Computed values

crystal; symmetry; method; remark; result
AuAlSeS; P-1; PET-OMat-S (machine-learned potential); -; "arithmetic mean of the Voigt and Reuss shear moduli 30.50 GPa; modulus of elasticity (Hill average) 79.02 GPa; maximum zone-centre vibrational frequency of the computational cell 400.3 1/cm; excess enthalpy over a mechanical mixture of C2/c AuAlS2 and C2/c AuAlSe2 14.87 meV per atom; ν_VRH 0.296; isotropic aggregate VP 3.986 km s⁻¹"
Sc2RuIr; P4/mmm; HSE; -; "arithmetic mean of the Voigt and Reuss shear moduli 85.39 GPa; modulus of elasticity (Hill average) 219.3 GPa; elastic constant C11 302.9 GPa; elastic constant C12 102.9 GPa; elastic constant C13 100.4 GPa; elastic constant C33 310.9 GPa"
SrRuSn3; I4mm; PET-OMat-S (machine-learned potential); doubtful: the cell is unstable against strain in DFT; "arithmetic mean of the Voigt and Reuss shear moduli 17.29 GPa; modulus of elasticity (Hill average) 47.28 GPa; elastic constant C11 85.43 GPa; elastic constant C12 38.84 GPa; elastic constant C13 51.22 GPa; elastic constant C33 82.14 GPa"
B3PAsSb; Imm2; PET-OMat-S (machine-learned potential); -; "arithmetic mean of the Voigt and Reuss shear moduli 104.6 GPa; modulus of elasticity (Hill average) 244.1 GPa; ν_VRH 0.167; empirically estimated Vickers hardness 15.79 GPa; isotropic aggregate VP 7.276 km s⁻¹; polycrystalline shear wave velocity 4.601 km s⁻¹"
MgRh2ZnGa2; P-3m1; PET-MAD-S 1.6 (machine-learned potential); -; "arithmetic mean of the Voigt and Reuss shear moduli 46.50 GPa; modulus of elasticity (Hill average) 124.0 GPa; elastic constant C11 232.2 GPa; elastic constant C12 97.24 GPa; elastic constant C13 68.86 GPa; elastic constant C33 193.8 GPa"
MgScPt; Cmcm; PET-OMat-S (machine-learned potential); -; "arithmetic mean of the Voigt and Reuss shear moduli 39.29 GPa; modulus of elasticity (Hill average) 103.7 GPa; ν_VRH 0.320; isotropic aggregate VP 4.377 km s⁻¹; polycrystalline shear wave velocity 2.251 km s⁻¹; Debye temperature from elastic wave velocities 281.9 K"
BaPtSe; P6_3/mmc; GGA-PBEsol; -; "arithmetic mean of the Voigt and Reuss shear moduli 29.08 GPa; modulus of elasticity (Hill average) 76.94 GPa; elastic constant C11 130.9 GPa; elastic constant C12 80.32 GPa; elastic constant C13 42.12 GPa; elastic constant C33 89.65 GPa"
Cs2Hg3Hf2S8; P-1; GGA-PBEsol; -; "arithmetic mean of the Voigt and Reuss shear moduli 7.86 GPa; modulus of elasticity (Hill average) 20.36 GPa; ν_VRH 0.295; isotropic aggregate VP 2.165 km s⁻¹; polycrystalline shear wave velocity 1.168 km s⁻¹"
Pt4GaSn; P4/mmm; MACE-MPA-0 (machine-learned potential); -; "arithmetic mean of the Voigt and Reuss shear moduli 35.69 GPa; modulus of elasticity (Hill average) 99.19 GPa; elastic constant C11 187.3 GPa; elastic constant C12 165.7 GPa; elastic constant C13 121.0 GPa; elastic constant C33 174.3 GPa"
LaCoCu2; R3m; PET-OMat-S (machine-learned potential); -; "arithmetic mean of the Voigt and Reuss shear moduli 25.33 GPa; modulus of elasticity (Hill average) 68.39 GPa; elastic constant C11 136.1 GPa; elastic constant C12 52.62 GPa; elastic constant C13 45.58 GPa; elastic constant C33 123.9 GPa"
SnGe8Si3; Pmm2; GFN1-xTB (tight binding); -; "arithmetic mean of the Voigt and Reuss shear moduli 32.39 GPa; modulus of elasticity (Hill average) 84.51 GPa; ν_VRH 0.305; empirically estimated Vickers hardness 4.890 GPa; isotropic aggregate VP 5.076 km s⁻¹; polycrystalline shear wave velocity 2.690 km s⁻¹"
In2Al2NSb3; P3m1; PET-MAD-S 1.6 (machine-learned potential); -; "arithmetic mean of the Voigt and Reuss shear moduli 21.37 GPa; modulus of elasticity (Hill average) 56.81 GPa; elastic constant C11 79.12 GPa; elastic constant C12 44.73 GPa; elastic constant C13 35.11 GPa; elastic constant C33 114.4 GPa"
Hf3InN; Pm-3m; MACE-MPA-0 (machine-learned potential); -; "arithmetic mean of the Voigt and Reuss shear moduli 73.63 GPa; modulus of elasticity (Hill average) 190.7 GPa; elastic constant C11 253.5 GPa; elastic constant C12 105.5 GPa; elastic constant C44 73.38 GPa; ν_VRH 0.295"
Cs2LiAlCl6; Fm-3m; GGA-PBEsol; -; "arithmetic mean of the Voigt and Reuss shear moduli 13.05 GPa; modulus of elasticity (Hill average) 33.40 GPa; elastic constant C11 35.16 GPa; elastic constant C12 20.39 GPa; elastic constant C44 19.09 GPa"
SnGeSb2Te5; R3m; r²SCAN+rVV10; -; "arithmetic mean of the Voigt and Reuss shear moduli 15.83 GPa; modulus of elasticity (Hill average) 40.77 GPa; elastic constant C11 66.42 GPa; elastic constant C12 28.04 GPa; elastic constant C13 18.78 GPa; elastic constant C33 38.43 GPa"
BiCuHfS4; Imma; PET-OMAD-S (machine-learned potential); -; "arithmetic mean of the Voigt and Reuss shear moduli 27.29 GPa; modulus of elasticity (Hill average) 72.74 GPa; ν_VRH 0.333; isotropic aggregate VP 4.111 km s⁻¹; polycrystalline shear wave velocity 2.058 km s⁻¹; Debye temperature from elastic wave velocities 247.9 K"
CdBiP; C2; PET-MAD-S 1.6 (machine-learned potential); -; "arithmetic mean of the Voigt and Reuss shear moduli 16.82 GPa; modulus of elasticity (Hill average) 43.06 GPa; ν_VRH 0.280; isotropic aggregate VP 2.825 km s⁻¹; polycrystalline shear wave velocity 1.561 km s⁻¹; Debye temperature from elastic wave velocities 170.0 K"
CaSiF6; Fm-3m; PET-MAD-S 1.6 (machine-learned potential); -; "arithmetic mean of the Voigt and Reuss shear moduli 28.07 GPa; modulus of elasticity (Hill average) 74.26 GPa; elastic constant C11 181.8 GPa; elastic constant C12 13.88 GPa; elastic constant C44 10.56 GPa; ν_VRH 0.323"
Ag2CdSnSTe3; Cm; GGA-PBEsol; -; "arithmetic mean of the Voigt and Reuss shear moduli 13.87 GPa; modulus of elasticity (Hill average) 37.86 GPa; ν_VRH 0.365; isotropic aggregate VP 3.322 km s⁻¹; polycrystalline shear wave velocity 1.531 km s⁻¹; Debye temperature from elastic wave velocities 164.9 K"
Ba2AuAs; R-3m; PET-OMAD-S (machine-learned potential); -; "arithmetic mean of the Voigt and Reuss shear moduli 11.75 GPa; modulus of elasticity (Hill average) 30.50 GPa; elastic constant C11 50.99 GPa; elastic constant C12 19.64 GPa; elastic constant C13 22.89 GPa; elastic constant C33 22.02 GPa"
Ti2LiSb3; P-4m2; PET-OMAD-S (machine-learned potential); -; "arithmetic mean of the Voigt and Reuss shear moduli 45.12 GPa; modulus of elasticity (Hill average) 114.5 GPa; elastic constant C11 120.9 GPa; elastic constant C12 71.58 GPa; elastic constant C13 51.67 GPa; elastic constant C33 152.0 GPa"
Na2Ba; P6_3/mmc; PET-OMAD-S (machine-learned potential); -; "arithmetic mean of the Voigt and Reuss shear moduli 1.59 GPa; modulus of elasticity (Hill average) 4.42 GPa; elastic constant C11 9.30 GPa; elastic constant C12 6.25 GPa; elastic constant C13 4.53 GPa; elastic constant C33 10.51 GPa"
AgCuZnSiSe4; I-4; PET-OMAD-S (machine-learned potential); -; "arithmetic mean of the Voigt and Reuss shear moduli 22.91 GPa; modulus of elasticity (Hill average) 61.63 GPa; elastic constant C11 84.33 GPa; elastic constant C12 55.47 GPa; elastic constant C13 56.99 GPa; elastic constant C33 88.33 GPa"
Pb3GeSi10; R3m; MACE-MPA-0 (machine-learned potential); -; "arithmetic mean of the Voigt and Reuss shear moduli 15.55 GPa; modulus of elasticity (Hill average) 43.08 GPa; elastic constant C11 94.10 GPa; elastic constant C12 41.03 GPa; elastic constant C13 44.20 GPa; elastic constant C33 118.2 GPa"